r2SCAN+rVV10 on rev-vdW-DF2 geometries run on bare rutile TiO2(110), ordered monolayer of the phosphonic acid C12H27O3P (R-PO(OH)2 → RPO3H* + H*, R = dodecyl, H* on a surface anion), surface density 5.23 molecules per nm², 2 in each cell (remark: this kind of calculation missed its lab check; sensitive to the slab's thickness; such changes were mostly too negative; not every molecule is bonded to the surface; protons moved, so the layer isn't quite the equation's product) finished: vacuum level shift ΔE_vac on coating, excluding band bending = -1.59 eV
BEEF-vdW on rev-vdW-DF2 geometries run on clean copper (111) surface, ordered monolayer of the carboxylic acid C3H6O2 (R-COOH → RCOO* + ½ H2, R = ethyl), surface density 4.55 molecules per nm², 1 in each cell (remark: this kind of calculation missed its lab check; such changes were mostly too negative) finished: work-function modification Δϕ due to the coating = -0.89 eV